DFT results

InGaAl₃Sb₅ (Cm) | PET-MAD-S 1.6 (machine-learned potential) | ΔHf: -0.24 eV/atom
Ca₂Ni₂Ga₃ (C2/m), (100) surface plane, 4.5 Å thick film | DFT-r2SCAN | average nearest-neighbor distance: 2.441 Å | film thickness (nucleus to nucleus): 2.953 Å | shortest interatomic distance: 2.374 Å
L12 NbRu3 (Pm-3m), Zr substituting for Nb, 11.1% Zr | DFT-HSE06 | N(E) within ~0.4 eV of EF: 0.867 states/eV per atom
Ga₂Al₃N₅ (R3m), Zn at the Al position (Zn_Al) (site 1 of 3), 1/21 substitution | DFT-r2SCAN | unit-cell parameter a: 3.131 Å | lattice constant c: 38.35 Å | average distance from the dopant site to its 4 nearest neighbors: 2.008 Å | relative change in mean atomic volume: 0.459 %
Rb₃OI (P6₃/mmc), (112̄0) surface plane, 11.6 Å thick film | DFT (LDA) | VBM depth below vacuum: 2.23 eV
K₄IBrCl₂F₄ (Amm2) | DFT-HSE06 | ΔHf: -1.90 eV/atom
Pd3Cu7 (C2/m), (100) surface, 12.9 Å film | DFT-HSE06 | calculated Eg: 0.00 eV
Hf₅Ti₂C₇ (C2/m), P at the C position (P_C) (site 2 of 4), 1/21 substitution | r2SCAN+SOC | N(E) within ~0.4 eV of EF: 0.131 states/eV per atom
Cs₂TcBr₄I₂ (I4/mmm), neutral I vacancy defect (Vac_I), 36-atom cell, μi = μi(pure element) | DFT-HSE06 (remark: doubtful: it includes the strain energy of another functional's geometry) | defect formation energy: 0.07 eV
TaZn₃ (P6₃/mmc) | PET-MAD-S 1.6 (machine-learned potential) | ΔHf: -0.06 eV/atom
MnFe₅Al₆ (Cmmm) | SevenNet-0 (machine-learned potential) | V/N: 12.0 Å3/atom
AuI₄NaO₁₂ (P1), Ti dopant on an I site (site 2 of 4), 1 in 8 | vdW-DF-C09 | M_tot per cell: 1 Bohr magnetons | maximum site-projected spin moment: 0.261 Bohr magnetons
AgCd₂AlS₄ (I4̄2m), Sn at the Al position (Sn_Al), 1/4 substitution | DFT-HSE06 (remark: doubtful: it includes the strain energy of another functional's geometry) | ΔE_sub: 3.25 eV
Ru₂Ir₂Co₅Pt (C2/m) | DFT-PBEsol | unit-cell parameter a: 8.417 Å | lattice constant b: 2.617 Å | lattice constant c: 11.41 Å | D_calc: 14.49 g/cm³ | average nearest-neighbor distance: 2.550 Å | lattice parameter β (conventional cell): 101.0 °
Ag3TaSSe3 (R3m) | DFT-PBEsol | directionally averaged hole effective mass (harmonic mean): 0.621 mₑ | Hill-averaged shear modulus GH: 12.65 GPa | Young's modulus (Voigt–Reuss–Hill average): 32.74 GPa | elastic stiffness coefficient c11: 41.06 GPa | elastic stiffness coefficient c12: 15.55 GPa | elastic stiffness coefficient c13: 21.34 GPa
V₃Sn₅Ge (C2) | DFT-PBEsol | V/N: 18.3 Å3/atom
La₂PtAl₃ (R3̄m), Zn at the Al position (Zn_Al), 1/12 substitution | DFT-PBEsol | N(E) within ~0.4 eV of EF: 0.582 states/eV per atom
YScPt2 (P21/m), Pd substituting for Pt (10-fold site), 1 in 16 | r2SCAN+rVV10 | ΔE_sub: 0.78 eV
Rb₂Co₂NiS₄ (Fmmm) | PBEsol+DMFT | long-time d-shell moment in the paramagnet (maximum over sites): 1.074 Bohr magnetons | instantaneous d-shell moment (maximum over sites): 1.532 Bohr magnetons
Sc₂PdZn₅ (P2₁/m), neutral Pd vacancy defect (Vac_Pd), 32-atom cell, μi = μi(pure element) | DFT-PBEsol | defect formation energy: 1.79 eV
wolframite-type magnesium molybdate, (110) surface plane, 7.2 Å thick film | DFT-r2SCAN | electron affinity: 4.39 eV
Ag₅Cu₂Al₇ (P6̄m2), Si at the Al position (Si_Al) (site 1 of 4), 3.57% Si substitution | DFT-r2SCAN | unit-cell parameter a: 2.886 Å | lattice constant c: 30.19 Å | average distance from the dopant site to its 12 nearest neighbors: 2.782 Å | relative change in mean atomic volume: -0.042 %
Ga₂Al₃PAs₄ (R3m), neutral As vacancy defect (Vac_As) (site 4 of 4), periodic cell with 70 atoms | r2SCAN+D3(BJ)-ATM | M_tot per cell: 1 Bohr magnetons | maximum site-projected spin moment: 0.199 Bohr magnetons
Sn₂PtS₆ (C2/m), nanosheet, N = 2 layers | r2SCAN+D3(BJ)+SOC | VBM depth below vacuum: 6.60 eV